DFT results

an orthorhombic NiPdGe2(010) slab [Pmc21] (film thickness 6.0 Å) was studied in DFT (PBEsol), where its work function equals 4.3 eV.
Within rVV10, a neutral germanium antisite on the selenium site (GeSe) in α-GeSe [Pnma] (32-atom simulation cell) is found to have a mean outward shift of the defect site's first shell of neighbours of 0.065 Å and a largest shift of a host atom of 0.238 Å.
Within PBE+D3(BJ), a rhombohedral Al2O3(11-20) slab [R-3] (film thickness 7.3 Å) is found to have an electron affinity of 3.7 eV. When Al2O3 (phase not stated) is measured, the electron affinity is 1.35 eV.
Within DFT (PBE), a neutral nitrogen-site vacancy (VN) (next to 1 Al and 5 Sc) in monoclinic AlSc4N5 [C2/m] (30-site supercell, all Δμ = 0 relative to the elemental phases) is found to have a formation energy of 3.2 eV.
Pb substituting for In (site 1 of 2) in Sc3In2GaN6 [P3m1] (1 in 6) was studied in DFT (PBEsol), where its lattice constant a equals 3.200 Å, its lattice constant c equals 15.59 Å, its mean distance from the doped site to its 6 nearest neighbours equals 2.405 Å and its change in volume per atom equals 1.515 %.
Within DFT (LDA), the (010) surface of Ga3Al2As2Sb3 [Cm] (8.4 Å film) is found to have an electron affinity of 4.2 eV.
an orthorhombic AlGa2AsSb2(100) slab [Imm2] (film thickness 4.3 Å) was studied in HSE06@PBE, where its electron affinity equals 3.8 eV.
Within HSEsol, tetragonal Ru2PbSrO6 [I-42m] is found to have a largest spin moment on one atom of 1.113 μB.
trigonal GeSi3C3Sn [P3m1] was studied in PBE+D3(BJ), where its density of states within about 0.4 eV of the Fermi level equals 0.111 states/eV per atom.
Bromine on the selenium site (BrSe) (site 1 of 2) in trigonal Cd3S2Se [P3m1] (1 in every 6 substituted) was studied in DFT (r2SCAN), where its substitution energy equals 0.8 eV.
A neutral Sn vacancy (site 3 of 4) in Sn4GeSeTe4 [Cm] (30-atom cell, from the pure elements) was studied in DFT (PBEsol), where its formation energy equals 0.8 eV.
Within PBE+D3(BJ), a neutral Se vacancy (site 1 of 3) in W2SSe3 [P3m1] (24-atom cell) is found to have a mean outward shift of the defect site's first shell of neighbours of -0.076 Å and a largest shift of a host atom of 0.095 Å.
Arsenic on the selenium site (AsSe) (site 3 of 3) in a sheet of Ga2In2Se3Te (8.33% As doping) was studied in DFT (PBEsol), where its height between the outermost atoms equals 5.326 Å, its mean distance from the doped site to its 3 nearest neighbours equals 2.488 Å and its change in area per atom equals -0.143 %.
Zinc on the gold site (ZnAu) in tetragonal Al5AuW2 [P4/mmm] (1 in every 4 substituted) was studied in DFT (PBEsol) (remark: doubtful: it includes the strain energy of another functional's geometry), where its substitution energy equals -0.9 eV.
Within revTPSS, a sheet of WMoS4 [Pm] (2 layers) (remark: doubtful) is found to have an ionization potential of 5.4 eV.
a rhombohedral Pb3Ba(0001) slab [R-3m] (film thickness 22.9 Å) was studied in DFT (r2SCAN), where its work function equals 3.1 eV.
Tin on the indium site (SnIn) (3-fold site) in rhombohedral In2NAs [R3m] (12.5% Sn doping) was studied in DFT (LDA), where its density of states within about 0.4 eV of the Fermi level equals 0.234 states/eV per atom.
Within DFT (r2SCAN), LiAuCu [Imma] is found to have a density of states within about 0.4 eV of the Fermi level of 0.286 states/eV per atom.
Within DFT (r2SCAN), a monoclinic GaInPAs(010) slab [Cm] (film thickness 6.2 Å) is found to have a surface energy of 0.6 J/m2.
Within PBEsol+D3(BJ), the neutral copper interstitial (Cu_i) in CuAu-ordered AlGaAs2 [P-4m2] (32-site supercell, all Δμ = 0 relative to the elemental phases) (remark: doubtful: it includes the strain energy of another functional's geometry) is found to have a formation energy of 1.6 eV.
a tetragonal NiCoFe2(110) slab [P4/mmm] (film thickness 6.2 Å) was studied in DFT (PBE), where its surface energy equals 2.0 J/m2.
hexagonal MoVN2 [P-6m2] was studied in DFT (PBEsol), where its lattice constant a equals 2.778 Å and its lattice constant c equals 10.91 Å.
orthorhombic RbCsO2 [Imm2] was studied in DFT (PBE), where its electron effective mass equals 0.60 m_e.
a β-MoGe2(101) slab (film thickness 15.5 Å) was studied in DFT (PBEsol), where its density of states within about 0.2 eV of the Fermi level equals 0.481 states/eV per atom.